DFT results

1. IrBi2 (space group P21/c): HSE06 hybrid DFT (remark: doubtful: the step to a band edge, which was taken from another method's bands, may not hold here) calculated band gap 0.00 eV [expt.: band gap 0 eV (monoclinic, a metal, no gap)]